{"formula": "TaW₃", "sg": "P4/mmm, no. 123", "xc": "DFT (r2SCAN)", "in-plane ρ0 × λ (⊥ c) [10⁻¹⁶ Ω m²]": 9.852, "product of resistivity and electron mean free path along the c direction [10⁻¹⁶ Ω m²]": 10.19}
{"formula": "Y₂NO", "sg": "R-3m, no. 166", "case": "constrained to the Sc₂NO lattice", "xc": "DFT (r2SCAN)", "in-plane ρ0 × λ (⊥ c) [10⁻¹⁶ Ω m²]": 10.81, "product of resistivity and electron mean free path along the c direction [10⁻¹⁶ Ω m²]": 10.64}
{"formula": "NbPd2Al3", "sg": "P4/mmm", "xc": "DFT (PBEsol)", "in-plane ρ0 × λ (⊥ c) [10⁻¹⁶ Ω m²]": 14.77, "product of resistivity and electron mean free path along the c direction [10⁻¹⁶ Ω m²]": 12.31, "Voigt-Reuss-Hill Poisson ratio ν_VRH": 0.339, "longitudinal wave velocity of the polycrystalline aggregate [km/s]": 5.824, "speed of sound (shear waves, polycrystal) [km/s]": 2.875, "elastic Debye temperature θD [K]": 391.0}
{"formula": "Mg₂Ni₃As", "sg": "R-3m, no. 166", "xc": "DFT (PBEsol)", "in-plane ρ0 × λ (⊥ c) [10⁻¹⁶ Ω m²]": 17.77, "product of resistivity and electron mean free path along the c direction [10⁻¹⁶ Ω m²]": 6.203, "Voigt-Reuss-Hill Poisson ratio ν_VRH": 0.276, "longitudinal wave velocity of the polycrystalline aggregate [km/s]": 6.014, "speed of sound (shear waves, polycrystal) [km/s]": 3.344, "elastic Debye temperature θD [K]": 467.5}
{"formula": "CaScSe₂", "sg": "P4/mmm, no. 123", "case": "constrained to the CaYSe₂ lattice", "xc": "DFT (r2SCAN)", "in-plane ρ0 × λ (⊥ c) [10⁻¹⁶ Ω m²]": 18.19, "product of resistivity and electron mean free path along the c direction [10⁻¹⁶ Ω m²]": 19.94}
{"formula": "WTiPd₄", "sg": "P4/mmm, no. 123", "xc": "DFT (PBEsol)", "in-plane ρ0 × λ (⊥ c) [10⁻¹⁶ Ω m²]": 6.756, "product of resistivity and electron mean free path along the c direction [10⁻¹⁶ Ω m²]": 18.85, "Voigt-Reuss-Hill Poisson ratio ν_VRH": 0.327, "longitudinal wave velocity of the polycrystalline aggregate [km/s]": 5.091, "speed of sound (shear waves, polycrystal) [km/s]": 2.582, "elastic Debye temperature θD [K]": 351.3}
{"formula": "RhCu2Al3", "sg": "P-3m1", "xc": "DFT (PBEsol)", "in-plane ρ0 × λ (⊥ c) [10⁻¹⁶ Ω m²]": 10.75, "product of resistivity and electron mean free path along the c direction [10⁻¹⁶ Ω m²]": 16.60, "Voigt-Reuss-Hill Poisson ratio ν_VRH": 0.323, "longitudinal wave velocity of the polycrystalline aggregate [km/s]": 6.058, "speed of sound (shear waves, polycrystal) [km/s]": 3.098, "elastic Debye temperature θD [K]": 439.6}
{"formula": "ZrTa₂W", "sg": "P4/mmm, no. 123", "xc": "DFT (r2SCAN)", "in-plane ρ0 × λ (⊥ c) [10⁻¹⁶ Ω m²]": 5.294, "product of resistivity and electron mean free path along the c direction [10⁻¹⁶ Ω m²]": 11.19}
{"formula": "Ta2Rh", "sg": "I4/mcm", "xc": "DFT (PBEsol)", "in-plane ρ0 × λ (⊥ c) [10⁻¹⁶ Ω m²]": 16.19, "product of resistivity and electron mean free path along the c direction [10⁻¹⁶ Ω m²]": 13.27, "Voigt-Reuss-Hill Poisson ratio ν_VRH": 0.355, "longitudinal wave velocity of the polycrystalline aggregate [km/s]": 4.741, "speed of sound (shear waves, polycrystal) [km/s]": 2.247, "elastic Debye temperature θD [K]": 294.4}
{"formula": "fcc platinum", "case": "(111) biaxial strain, ε∥ = +2.25%, ε⊥ = 0", "xc": "LDA (VWN)", "in-plane ρ0 × λ (⊥ c) [10⁻¹⁶ Ω m²]": 3.829, "product of resistivity and electron mean free path along the c direction [10⁻¹⁶ Ω m²]": 3.347}
{"formula": "LaRuCoB₂", "sg": "I-4m2, no. 119", "xc": "DFT (PBEsol)", "in-plane ρ0 × λ (⊥ c) [10⁻¹⁶ Ω m²]": 24.77, "product of resistivity and electron mean free path along the c direction [10⁻¹⁶ Ω m²]": 27.65, "Voigt-Reuss-Hill Poisson ratio ν_VRH": 0.276, "longitudinal wave velocity of the polycrystalline aggregate [km/s]": 5.470, "speed of sound (shear waves, polycrystal) [km/s]": 3.041, "elastic Debye temperature θD [K]": 416.9}
{"formula": "Mg₃Ti₂Ru", "sg": "P4/mmm, no. 123", "xc": "DFT (PBEsol)", "in-plane ρ0 × λ (⊥ c) [10⁻¹⁶ Ω m²]": 10.90, "product of resistivity and electron mean free path along the c direction [10⁻¹⁶ Ω m²]": 26.20, "Voigt-Reuss-Hill Poisson ratio ν_VRH": 0.296, "longitudinal wave velocity of the polycrystalline aggregate [km/s]": 5.384, "speed of sound (shear waves, polycrystal) [km/s]": 2.898, "elastic Debye temperature θD [K]": 366.0}
{"formula": "TaPd₂P₂", "sg": "P-3m1, no. 164", "xc": "DFT (PBEsol)", "in-plane ρ0 × λ (⊥ c) [10⁻¹⁶ Ω m²]": 11.96, "product of resistivity and electron mean free path along the c direction [10⁻¹⁶ Ω m²]": 10.11, "Voigt-Reuss-Hill Poisson ratio ν_VRH": 0.373, "longitudinal wave velocity of the polycrystalline aggregate [km/s]": 5.097, "speed of sound (shear waves, polycrystal) [km/s]": 2.294, "elastic Debye temperature θD [K]": 309.7}
{"formula": "lithium", "sg": "Im-3m, no. 229", "case": "+2.4% strain along [001], no Poisson relaxation", "xc": "OFR2", "in-plane ρ0 × λ (⊥ c) [10⁻¹⁶ Ω m²]": 9.408, "product of resistivity and electron mean free path along the c direction [10⁻¹⁶ Ω m²]": 9.458, "E_strained − E_unstrained [meV/atom]": -5.725, "σ (uniaxial, tension positive) [GPa]": 0.830}
{"formula": "Sr2Ir3Cu", "sg": "R-3m", "xc": "DFT (PBEsol)", "in-plane ρ0 × λ (⊥ c) [10⁻¹⁶ Ω m²]": 9.961, "product of resistivity and electron mean free path along the c direction [10⁻¹⁶ Ω m²]": 35.32, "Voigt-Reuss-Hill Poisson ratio ν_VRH": 0.351, "longitudinal wave velocity of the polycrystalline aggregate [km/s]": 4.010, "speed of sound (shear waves, polycrystal) [km/s]": 1.923, "elastic Debye temperature θD [K]": 244.3}
{"formula": "Sc₂ZrAlC", "sg": "P4/mmm, no. 123", "xc": "DFT (PBEsol)", "in-plane ρ0 × λ (⊥ c) [10⁻¹⁶ Ω m²]": 23.70, "product of resistivity and electron mean free path along the c direction [10⁻¹⁶ Ω m²]": 16.09, "Voigt-Reuss-Hill Poisson ratio ν_VRH": 0.189, "longitudinal wave velocity of the polycrystalline aggregate [km/s]": 7.722, "speed of sound (shear waves, polycrystal) [km/s]": 4.782, "elastic Debye temperature θD [K]": 601.6}